Relaxed structures from a DFT study of interstitial Cu near the interface of amorphous Al2O3 on amorphous InGaZnO4

They can include metastable forms and reference structures, such as a clean host or a free molecule. Learned potentials proposed many of the starting structures, and made any amorphous part.

A periodic cell (Al52CuGa20In20O158Zn20, net moment 1 μB), relaxed in r2SCAN:
271
Lattice="11 0 0 0 11 0 0 0 25.6374" pbc="T T T"
O 7.585 9.491 0.204
O 0.293 9.922 0.227
Ga 8.309 3.771 0.314
In 2.579 3.948 0.499
Zn 6.976 0.264 0.701
Zn 3.566 0.54 0.683
O 5.712 7.187 0.655
In 9.421 9.097 1.044
Ga 5.696 5.299 1.088
O 8.973 5.348 1.094
In 3.583 7.517 1.083
O 1.397 7.725 1.132
O 5.849 3.227 1.177
In 10.958 6.148 1.177
O 3.841 5.39 1.309
O 3.095 2.199 1.647
O 9.096 2.674 1.595
Zn 10.999 2.896 1.642
O 3.351 9.812 1.595
O 0.413 0.972 1.732
Zn 1.471 9.649 1.84
O 0.953 4.473 2.172
O 5.825 0.295 2.351
O 8.786 10.625 2.428
O 9.644 7.559 2.529
Ga 5.796 2.128 2.589
O 6.389 5.54 2.874
Zn 8.446 5.834 2.959
Ga 10.36 0.311 3.075
O 4.287 7.687 3.098
Ga 2.836 2.021 3.443
Zn 8.854 2.887 3.498
O 0.398 9.741 3.489
In 4.266 9.873 3.5
O 1.029 6.711 3.707
O 7.165 2.1 3.83
O 4.586 2.687 3.911
Zn 4.985 4.696 3.995
Ga 1.337 4.866 3.975
Ga 10.726 7.997 3.971
In 7.356 10.922 4.111
O 2.91 0.362 4.176
O 9.376 4.559 4.237
Zn 2.847 7.124 4.262
In 6.017 7.307 4.322
O 1.622 3.005 4.359
O 10.105 1.484 4.469
O 6.024 9.371 4.454
O 3.205 5.198 4.597
O 7.932 6.884 4.983
Zn 1.592 10.191 5.042
O 2.946 8.827 5.137
O 8.751 10.069 5.446
Ga 5.683 2.428 5.527
O 6.163 4.226 5.567
Zn 0.123 2.965 5.663
O 10.661 8.168 5.776
O 6.496 0.864 5.915
O 0.855 4.913 5.901
In 8.292 4.971 5.947
O 5.078 6.803 6.189
In 9.742 0.57 6.445
In 2.785 4.094 6.435
In 8.647 8.243 6.566
O 4.121 2.393 6.656
Zn 0.297 6.551 6.705
O 0.81 10.775 6.734
O 9.698 2.667 7.02
In 3.845 8.264 6.952
Zn 2.709 0.92 7.099
O 1.493 2.55 7.195
O 9.432 6.299 7.328
O 4.112 10.368 7.333
Zn 5.695 5.367 7.397
O 1.713 7.684 7.611
In 6.303 10.807 7.653
O 7.445 4.484 7.823
O 7.011 8.805 7.774
Ga 0.755 9.291 7.861
O 8.38 0.448 8.085
O 3.994 4.566 8.16
In 8.046 2.573 8.515
Ga 4.344 2.654 8.624
O 10.066 9.06 8.633
O 6.034 1.881 8.678
In 0.209 3.046 8.787
Zn 8.717 5.521 8.971
O 3.267 1.107 9.111
O 4.187 8.264 9.067
Ga 3.835 10.164 9.245
O 1.899 9.727 9.35
O 5.915 6.012 9.476
O 10.891 1.154 9.611
Zn 2.102 7.649 9.596
In 6.304 8.144 9.64
O 9.416 3.796 9.681
O 5.664 10.352 9.831
In 9.316 10.883 9.892
O 1.617 3.92 10.041
Zn 1.594 0.497 10.102
Ga 4.323 5.234 10.091
O 8.256 7.065 10.136
Ga 9.897 7.936 10.196
O 4.378 3.373 10.427
O 0.355 6.89 10.363
Zn 6.096 1.206 10.556
O 8.04 1.47 10.566
O 3.005 6.414 10.732
Ga 2.745 3.015 11.274
Zn 6.938 5.683 11.262
O 9.778 9.433 11.318
In 1.056 5.33 11.603
O 2.131 1.365 11.704
In 9.218 2.693 11.734
O 3.415 9.32 11.778
O 5.136 5.749 11.943
Ga 4.182 7.434 11.918
O 5.912 8.338 11.969
O 5.198 1.166 12.226
O 10.916 3.596 12.316
O 8.148 4.553 12.349
Zn 5.048 10.25 12.359
O 2.636 4.228 12.645
O 10.119 0.899 12.809
Cu 8.778 6.287 12.786
Ga 0.934 1.204 13.066
Ga 9.946 9.275 13.168
Ga 2.354 9.103 13.313
Zn 4.245 4.824 13.449
O 8.523 8.011 13.381
O 0.586 8.341 13.434
O 3.263 7.342 13.484
Ga 5.921 2.014 13.638
O 0.252 5.679 13.601
O 7.79 2.174 13.654
Ga 6.752 8.386 13.712
O 1.628 10.738 13.915
O 5.881 3.833 13.957
Al 7.739 4.021 14.047
O 6.286 10.15 14.024
Al 0.06 3.973 14.101
O 0.934 2.441 14.37
Al 0.601 7.017 14.638
In 9.324 1.135 14.842
O 9.625 10.047 14.788
O 9.41 3.683 14.859
O 7.537 5.57 15.021
O 3.212 9.229 15.096
O 5.8 7.577 15.196
O 5.319 1.441 15.331
O 4.155 5.69 15.336
Al 3.666 7.492 15.295
Al 6.191 10.912 15.617
O 1.985 6.742 15.651
O 10.261 7.255 15.737
Al 2.04 10.429 15.651
O 3.094 3.401 15.808
Al 5.869 5.698 15.783
O 0.682 4.271 15.999
Al 1.435 2.511 16.09
Al 2.47 5.05 16.068
Al 8.671 6.523 16.099
O 7.793 0.377 16.2
Al 9.911 8.995 16.221
O 2.296 0.999 16.318
Al 4.623 2.754 16.389
O 8.223 8.272 16.392
O 0.61 9.624 16.385
O 10.572 1.88 16.553
Al 9.821 3.564 16.698
O 5.786 4.096 16.721
O 5.564 9.741 16.768
Al 6.548 8.22 16.91
O 8.955 5.137 17.196
O 8.093 2.813 17.278
O 6.697 6.378 17.342
O 3.971 7.653 17.281
Al 7.292 4.335 17.62
O 2.812 10.183 17.724
Al 7.89 1.149 17.782
O 2.518 5.22 17.838
O 4.34 1.958 17.924
Al 4.25 9.293 17.85
Al 2.682 1.072 18.148
O 1.579 2.602 18.053
Al 1.085 9.595 18.088
Al 2.764 6.872 18.348
O 10.352 3.527 18.509
O 10.198 9.103 18.458
Al 10.903 1.785 18.603
O 1.411 7.955 18.586
O 6.492 0.515 18.653
O 9.332 0.801 18.74
Al 1.178 4.307 18.667
O 6.732 8.488 18.703
O 0.901 0.212 18.819
O 0.142 5.756 18.892
Al 7.218 6.786 19.145
Al 9.477 5.057 19.211
O 7.483 4.758 19.329
O 8.962 6.852 19.305
Al 10.721 7.445 19.254
Al 5.145 1.519 19.476
O 4.572 9.341 19.644
Al 9.497 10.287 19.626
Al 6.395 9.96 19.799
O 3.369 0.91 19.889
O 3.486 6.728 19.952
O 0.462 1.925 20.428
O 1.899 4.245 20.355
O 5.969 6.391 20.353
O 6.018 2.806 20.454
O 8.018 10.146 20.496
Al 0.988 0.212 20.706
Al 6.171 4.627 20.797
Al 4.863 7.764 20.756
O 2.088 9.774 20.838
O 5.59 0.354 20.884
O 9.779 4.726 20.94
Al 3.779 10.485 20.947
O 0.116 7.498 20.988
Al 2.967 5.476 21.076
O 10.469 10.355 21.055
Al 1.303 2.998 21.481
O 6.22 8.778 21.464
O 4.395 4.57 21.64
Al 6.617 1.661 21.828
Al 0.062 5.801 21.808
Al 1.676 8.188 21.768
O 3.623 8.247 22.009
Al 7.609 9.617 22.137
O 1.829 6.293 22.15
O 8.283 2.346 22.253
O 7.204 4.86 22.306
Al 8.89 4.204 22.395
O 1.01 0.482 22.519
O 2.701 2.462 22.5
O 0.439 3.983 22.634
O 3.882 10.938 22.758
Al 4.155 3.368 22.923
Al 10.621 10.248 22.86
O 7.001 0.102 23.004
O 9.08 9.084 22.985
O 5.623 2.4 23.129
O 9.795 5.954 23.084
Al 2.48 0.857 23.305
O 0.785 8.871 23.267
O 5.035 6.44 23.587
Al 4.154 7.91 23.638
Al 6.589 5.762 23.716
Al 5.364 10.832 23.749
Al 9.287 7.47 23.768
Al 8.723 1.736 23.879
O 10.015 0.54 24.176
O 9.326 3.556 24.206
O 7.588 7.173 24.192
O 5.368 9.124 24.249
Al 0.113 3.947 24.334
O 4.069 3.477 24.688
O 2.837 8.047 24.765
O 2.163 0.54 24.965
Al 5.724 2.645 25.029
Al 1.055 8.401 25.011
O 6.702 4.61 25.099
O 5.211 0.813 25.233
O 7.515 1.959 25.18
O 1.003 5.164 25.213
O 10.281 7.672 25.224
Al 6.567 8.228 25.207
O 0.601 2.585 25.339
Al 0.457 0.752 25.502

A periodic cell (Al52CuGa20In20O158Zn20, charge +2, net moment 1 μB), relaxed in r2SCAN:
271
Lattice="11 0 0 0 11 0 0 0 25.6374" pbc="T T T"
O 7.568 9.488 0.224
O 0.273 9.919 0.242
Ga 8.303 3.76 0.31
In 2.579 3.948 0.504
Zn 6.943 0.26 0.68
Zn 3.546 0.538 0.67
O 5.7 7.193 0.669
In 9.404 9.092 1.047
Ga 5.692 5.305 1.085
O 8.972 5.335 1.099
In 3.575 7.514 1.085
O 1.388 7.722 1.146
O 5.848 3.23 1.185
In 10.951 6.143 1.16
O 3.839 5.385 1.343
O 9.088 2.667 1.605
Zn 10.992 2.9 1.633
O 3.336 9.825 1.619
O 0.415 0.975 1.742
O 3.095 2.194 1.657
Zn 1.457 9.649 1.839
O 0.939 4.476 2.188
O 5.826 0.29 2.372
O 9.635 7.555 2.542
O 8.785 10.61 2.461
Ga 5.786 2.125 2.585
O 6.389 5.559 2.884
Zn 8.446 5.827 2.946
Ga 10.357 0.317 3.074
O 4.286 7.701 3.108
Ga 2.836 2.017 3.448
Zn 8.838 2.892 3.493
O 0.394 9.745 3.502
In 4.26 9.885 3.509
O 1.022 6.712 3.748
O 7.148 2.108 3.846
O 4.585 2.694 3.917
Zn 4.973 4.7 3.97
Ga 1.34 4.87 3.981
Ga 10.721 8.004 3.973
In 7.346 10.919 4.107
O 2.922 0.379 4.236
O 9.358 4.557 4.255
Zn 2.841 7.133 4.253
In 6.014 7.319 4.312
O 1.642 3.013 4.382
O 10.105 1.486 4.482
O 6.003 9.385 4.5
O 3.208 5.208 4.612
O 7.919 6.901 5.005
Zn 1.581 10.195 5.043
O 2.929 8.828 5.149
Ga 5.71 2.436 5.508
O 8.731 10.065 5.463
O 6.159 4.245 5.565
Zn 0.127 2.957 5.659
O 10.653 8.17 5.786
O 6.55 0.894 5.945
O 0.856 4.9 5.924
In 8.273 4.992 5.943
O 5.094 6.82 6.197
In 9.733 0.565 6.433
In 2.795 4.069 6.417
In 8.646 8.242 6.566
O 4.151 2.392 6.66
Zn 0.295 6.548 6.688
O 0.788 10.768 6.739
In 3.843 8.265 6.941
O 9.727 2.645 7.048
Zn 2.749 0.918 7.069
O 1.515 2.527 7.197
O 9.427 6.305 7.344
O 4.133 10.366 7.322
Zn 5.692 5.355 7.371
O 1.707 7.68 7.619
In 6.321 10.8 7.647
O 7.453 4.47 7.818
O 7.052 8.807 7.816
Ga 0.755 9.285 7.857
O 8.399 0.442 8.095
O 4.003 4.561 8.157
In 8.051 2.564 8.514
Ga 4.355 2.651 8.627
O 10.072 9.054 8.648
O 6.045 1.882 8.698
In 0.212 3.026 8.769
Zn 8.713 5.509 8.972
O 3.288 1.097 9.106
O 4.187 8.266 9.056
Ga 3.848 10.168 9.231
O 1.905 9.732 9.343
O 5.938 6.021 9.461
Zn 2.125 7.661 9.594
In 6.295 8.143 9.646
O 10.907 1.168 9.662
O 9.42 3.788 9.693
O 5.683 10.338 9.815
In 9.339 10.888 9.888
O 1.6 3.914 10.037
Zn 1.625 0.507 10.099
Ga 4.344 5.237 10.067
O 8.28 7.013 10.219
Ga 9.895 7.939 10.198
O 4.362 3.383 10.435
O 0.362 6.915 10.397
Zn 6.111 1.183 10.556
O 8.054 1.465 10.563
O 3.021 6.406 10.714
Ga 2.735 3.039 11.287
Zn 6.971 5.725 11.274
O 9.748 9.435 11.311
In 1.052 5.331 11.563
O 2.145 1.382 11.708
In 9.242 2.669 11.734
O 3.437 9.306 11.776
O 5.161 5.741 11.926
Ga 4.202 7.429 11.904
O 5.951 8.313 11.96
O 5.203 1.159 12.213
O 10.897 3.646 12.334
O 8.23 4.694 12.397
Zn 5.042 10.247 12.39
O 2.584 4.274 12.662
O 10.134 0.854 12.792
Ga 0.953 1.166 13.065
Cu 9.132 6.237 13.051
Ga 9.967 9.345 13.159
O 8.548 7.981 13.316
Ga 2.355 9.068 13.307
Zn 4.234 4.856 13.439
O 0.564 8.327 13.434
O 3.272 7.313 13.456
Ga 5.934 2.03 13.606
O 7.81 2.203 13.57
O 10.953 5.749 13.61
Ga 6.774 8.382 13.724
O 5.903 3.859 13.911
O 1.634 10.704 13.901
Al 7.742 4.031 14.046
O 6.308 10.146 14.006
Al 0.036 3.962 14.13
O 0.896 2.412 14.352
Al 0.533 7.044 14.689
In 9.329 1.139 14.837
O 9.609 10.045 14.792
O 9.382 3.645 14.874
O 7.581 5.624 14.966
O 3.219 9.21 15.067
O 5.796 7.578 15.171
O 5.338 1.456 15.293
O 4.168 5.689 15.323
Al 3.667 7.481 15.278
O 1.974 6.713 15.575
Al 6.189 10.918 15.602
Al 5.892 5.707 15.746
Al 2.06 10.415 15.652
O 3.106 3.395 15.77
O 10.22 7.264 15.812
O 0.708 4.289 15.901
Al 2.478 5.04 16.042
Al 1.437 2.509 16.067
O 7.789 0.391 16.18
Al 8.609 6.551 16.207
O 2.303 1.002 16.288
Al 9.892 9.022 16.27
Al 4.63 2.755 16.368
O 8.187 8.329 16.369
O 0.615 9.617 16.36
O 10.569 1.881 16.541
Al 9.763 3.522 16.722
O 5.808 4.104 16.675
O 5.541 9.751 16.744
Al 6.526 8.244 16.904
O 8.931 5.098 17.194
O 8.073 2.787 17.298
O 6.751 6.395 17.289
O 3.963 7.646 17.261
Al 7.274 4.304 17.64
O 2.809 10.18 17.678
Al 7.879 1.12 17.787
O 2.503 5.222 17.807
Al 4.243 9.289 17.849
O 4.35 1.966 17.902
O 1.578 2.61 18.02
Al 2.685 1.078 18.126
Al 1.088 9.597 18.066
Al 2.761 6.865 18.345
O 10.183 9.107 18.409
O 10.349 3.517 18.5
O 6.477 0.495 18.644
Al 10.905 1.777 18.601
O 1.405 7.954 18.558
O 9.333 0.785 18.725
Al 1.181 4.303 18.669
O 6.698 8.479 18.693
O 0.909 0.211 18.799
O 0.137 5.748 18.872
Al 7.207 6.786 19.149
Al 9.473 5.055 19.202
O 8.957 6.856 19.245
Al 10.723 7.439 19.229
O 7.461 4.772 19.327
Al 5.141 1.52 19.468
O 4.552 9.34 19.639
Al 9.488 10.274 19.616
Al 6.378 9.953 19.806
O 3.371 0.911 19.86
O 3.473 6.721 19.947
O 0.465 1.921 20.41
O 6.01 2.81 20.447
O 1.895 4.24 20.35
O 5.954 6.395 20.35
O 8.01 10.128 20.484
Al 0.98 0.206 20.696
Al 6.151 4.631 20.809
Al 4.844 7.764 20.758
O 2.085 9.775 20.83
O 5.582 0.358 20.879
O 9.761 4.741 20.929
Al 3.771 10.497 20.939
O 0.107 7.5 20.964
O 10.465 10.342 21.037
Al 2.953 5.476 21.082
Al 1.29 2.994 21.48
O 6.202 8.784 21.457
O 4.384 4.574 21.648
Al 6.608 1.667 21.827
Al 0.045 5.809 21.802
Al 1.665 8.189 21.764
O 3.605 8.232 22.012
O 1.807 6.29 22.148
Al 7.598 9.617 22.135
O 8.275 2.351 22.253
O 7.194 4.863 22.309
Al 8.885 4.207 22.394
O 0.993 0.484 22.508
O 2.686 2.463 22.505
O 0.408 3.973 22.625
O 3.869 10.941 22.751
Al 4.141 3.368 22.929
Al 10.609 10.246 22.851
O 6.992 0.105 23.001
O 9.069 9.085 22.983
O 5.612 2.4 23.131
O 9.784 5.957 23.082
Al 2.463 0.853 23.3
O 0.772 8.87 23.266
O 5.027 6.444 23.61
Al 4.141 7.912 23.643
Al 6.582 5.765 23.72
Al 5.352 10.836 23.742
Al 9.276 7.473 23.769
Al 8.713 1.733 23.876
O 10.007 0.538 24.177
O 9.317 3.555 24.215
O 7.58 7.175 24.201
Al 0.108 3.938 24.33
O 5.356 9.129 24.251
O 4.062 3.478 24.696
O 2.826 8.054 24.777
O 2.144 0.527 24.96
Al 5.718 2.65 25.029
Al 1.044 8.404 25.011
O 6.695 4.614 25.108
O 5.2 0.813 25.237
O 7.506 1.959 25.183
O 1.003 5.152 25.215
O 10.272 7.67 25.23
Al 6.551 8.228 25.207
O 0.595 2.581 25.345
Al 0.441 0.748 25.5

A periodic cell (Al52CuGa20In20O158Zn20, charge +1), relaxed in r2SCAN:
271
Lattice="11 0 0 0 11 0 0 0 25.6374" pbc="T T T"
O 7.579 9.485 0.227
O 0.286 9.919 0.247
Ga 8.312 3.76 0.317
In 2.584 3.947 0.503
Zn 6.951 0.257 0.685
Zn 3.557 0.538 0.677
O 5.716 7.19 0.678
Ga 5.7 5.301 1.092
O 8.977 5.336 1.107
In 3.586 7.511 1.087
O 1.398 7.72 1.147
In 9.416 9.092 1.052
O 5.852 3.226 1.19
In 10.958 6.144 1.17
O 3.845 5.384 1.335
O 9.098 2.667 1.609
Zn 0.002 2.897 1.641
O 3.352 9.816 1.61
O 0.421 0.973 1.745
O 3.097 2.196 1.655
Zn 1.473 9.646 1.843
O 0.946 4.475 2.19
O 5.835 0.288 2.369
O 9.646 7.553 2.543
O 8.799 10.606 2.464
Ga 5.804 2.122 2.594
O 6.394 5.548 2.889
Zn 8.451 5.826 2.959
Ga 10.371 0.31 3.084
O 4.295 7.69 3.108
Ga 2.843 2.017 3.447
Zn 8.856 2.884 3.502
O 0.408 9.739 3.502
In 4.277 9.876 3.503
O 1.035 6.71 3.741
O 7.167 2.098 3.846
O 4.594 2.684 3.918
Zn 4.985 4.692 3.988
Ga 1.347 4.865 3.984
Ga 10.731 7.999 3.976
In 7.363 10.916 4.119
O 2.926 0.365 4.199
O 9.363 4.554 4.257
Zn 2.854 7.125 4.263
In 6.02 7.31 4.323
O 1.642 3.004 4.378
O 10.115 1.478 4.487
O 6.023 9.374 4.48
O 3.213 5.198 4.61
O 7.927 6.893 5.006
Zn 1.602 10.191 5.043
O 2.951 8.825 5.146
Ga 5.696 2.425 5.526
O 8.748 10.069 5.473
O 6.162 4.229 5.573
Zn 0.131 2.955 5.668
O 10.658 8.166 5.784
O 6.522 0.872 5.934
O 0.861 4.901 5.916
In 8.279 4.98 5.952
O 5.086 6.804 6.196
In 2.794 4.074 6.43
In 9.747 0.565 6.459
In 8.654 8.242 6.584
O 4.137 2.384 6.663
Zn 0.299 6.546 6.695
O 0.809 10.767 6.731
O 9.713 2.65 7.033
In 3.852 8.264 6.951
Zn 2.726 0.914 7.106
O 1.505 2.535 7.2
O 9.434 6.292 7.332
O 4.121 10.363 7.332
Zn 5.693 5.36 7.402
O 1.715 7.681 7.604
In 6.314 10.799 7.656
O 7.451 4.473 7.825
O 7.02 8.797 7.785
Ga 0.758 9.285 7.857
O 8.391 0.438 8.1
O 3.994 4.56 8.155
In 8.054 2.565 8.522
Ga 4.355 2.65 8.629
O 10.069 9.054 8.625
O 6.046 1.881 8.689
In 0.218 3.032 8.791
Zn 8.721 5.512 8.978
O 3.287 1.093 9.116
O 4.194 8.26 9.061
Ga 3.848 10.156 9.247
O 1.906 9.717 9.341
O 5.916 6.007 9.474
O 10.922 1.119 9.556
Zn 2.097 7.641 9.589
In 6.303 8.135 9.647
O 9.425 3.787 9.678
O 5.688 10.342 9.808
In 9.336 10.891 9.904
O 1.612 3.922 10.037
Zn 1.615 0.481 10.11
Ga 4.323 5.234 10.098
O 8.256 7.064 10.126
Ga 9.896 7.933 10.193
O 0.346 6.88 10.345
O 4.371 3.373 10.423
Zn 6.109 1.187 10.559
O 8.054 1.468 10.565
O 3.002 6.417 10.724
Ga 2.739 3.02 11.276
Zn 6.932 5.695 11.284
O 9.768 9.43 11.307
In 1.045 5.331 11.605
O 2.124 1.371 11.7
In 9.203 2.689 11.765
O 3.418 9.33 11.769
O 5.125 5.746 11.935
Ga 4.179 7.436 11.914
O 5.914 8.331 11.955
O 5.204 1.163 12.218
O 10.91 3.594 12.315
O 8.149 4.565 12.346
Zn 5.029 10.253 12.399
O 2.631 4.237 12.638
O 10.119 0.879 12.795
Cu 8.785 6.297 12.789
Ga 0.932 1.201 13.068
Ga 9.945 9.293 13.169
Ga 2.35 9.104 13.311
O 8.522 8.026 13.364
O 0.579 8.346 13.418
Zn 4.237 4.827 13.459
O 3.259 7.348 13.474
Ga 5.923 2.017 13.632
O 7.796 2.179 13.634
O 0.23 5.686 13.589
Ga 6.753 8.387 13.713
O 5.882 3.836 13.939
O 1.631 10.739 13.912
Al 7.735 4.032 14.048
O 6.279 10.151 14.019
Al 0.054 3.979 14.107
O 0.923 2.441 14.366
Al 0.59 7.023 14.631
In 9.325 1.139 14.85
O 9.624 10.053 14.793
O 9.401 3.683 14.857
O 7.535 5.583 15.011
O 3.218 9.235 15.084
O 5.797 7.585 15.19
O 5.316 1.447 15.319
O 4.156 5.697 15.329
Al 3.663 7.497 15.293
O 1.981 6.746 15.634
Al 6.183 10.916 15.617
O 10.254 7.26 15.732
Al 2.048 10.432 15.654
O 3.092 3.409 15.798
Al 5.868 5.71 15.785
O 0.679 4.277 15.982
Al 1.432 2.516 16.087
Al 2.463 5.056 16.064
Al 8.665 6.53 16.105
O 7.785 0.387 16.195
Al 9.911 9 16.232
O 2.298 1.007 16.311
Al 4.619 2.761 16.384
O 8.219 8.281 16.388
O 0.615 9.624 16.378
O 10.568 1.885 16.548
Al 9.811 3.565 16.702
O 5.788 4.102 16.709
O 5.56 9.745 16.767
Al 6.548 8.229 16.914
O 8.948 5.138 17.193
O 8.089 2.814 17.28
O 6.696 6.387 17.338
O 3.964 7.657 17.277
Al 7.287 4.336 17.623
O 2.812 10.188 17.712
Al 7.886 1.15 17.784
O 2.511 5.226 17.832
O 4.341 1.965 17.919
Al 4.248 9.296 17.854
O 1.576 2.607 18.048
Al 2.682 1.078 18.144
Al 1.085 9.598 18.082
Al 2.761 6.875 18.351
O 10.194 9.106 18.444
O 10.35 3.53 18.509
Al 10.902 1.788 18.606
O 1.409 7.96 18.588
O 6.488 0.518 18.655
O 9.331 0.801 18.737
Al 1.177 4.31 18.672
O 6.727 8.493 18.706
O 0.903 0.214 18.817
O 0.141 5.758 18.896
Al 7.216 6.79 19.149
Al 9.474 5.061 19.213
O 7.477 4.765 19.329
O 8.961 6.857 19.301
Al 10.72 7.448 19.254
Al 5.144 1.527 19.476
O 4.567 9.345 19.647
Al 9.494 10.287 19.623
Al 6.393 9.966 19.803
O 3.371 0.917 19.884
O 3.485 6.728 19.954
O 0.462 1.925 20.427
O 1.9 4.245 20.358
O 5.969 6.398 20.361
O 6.015 2.813 20.459
O 8.017 10.147 20.498
Al 0.985 0.211 20.706
Al 6.169 4.634 20.803
Al 4.859 7.769 20.759
O 2.091 9.778 20.846
O 5.589 0.362 20.889
O 9.774 4.733 20.942
Al 3.779 10.497 20.946
O 0.114 7.503 20.989
Al 2.965 5.479 21.081
O 10.468 10.35 21.052
Al 1.301 2.998 21.483
O 6.212 8.786 21.472
O 4.394 4.578 21.653
Al 6.615 1.668 21.83
Al 0.058 5.806 21.808
Al 1.676 8.189 21.772
O 3.618 8.234 22.018
Al 7.608 9.62 22.139
O 1.822 6.291 22.155
O 8.283 2.349 22.259
O 7.204 4.861 22.315
Al 8.893 4.203 22.399
O 1.001 0.484 22.521
O 2.698 2.462 22.509
O 0.428 3.975 22.637
O 3.879 10.939 22.762
Al 4.153 3.37 22.929
Al 10.619 10.246 22.858
O 7.004 0.106 23.013
O 9.078 9.084 22.992
O 5.622 2.4 23.138
O 9.797 5.952 23.094
Al 2.473 0.854 23.306
O 0.783 8.871 23.276
O 5.038 6.444 23.627
Al 4.153 7.911 23.647
Al 6.592 5.761 23.724
Al 5.362 10.833 23.748
Al 9.287 7.471 23.772
Al 8.717 1.728 23.881
O 10.013 0.536 24.188
O 9.325 3.551 24.22
O 7.591 7.171 24.207
Al 0.113 3.94 24.337
O 5.366 9.128 24.261
O 4.071 3.478 24.697
O 2.836 8.051 24.78
O 2.155 0.531 24.967
Al 5.725 2.648 25.034
Al 1.054 8.402 25.017
O 6.704 4.61 25.114
O 5.209 0.812 25.241
O 7.513 1.957 25.191
O 1.007 5.154 25.222
O 10.28 7.67 25.235
Al 6.562 8.224 25.212
O 0.603 2.582 25.35
Al 0.451 0.748 25.505
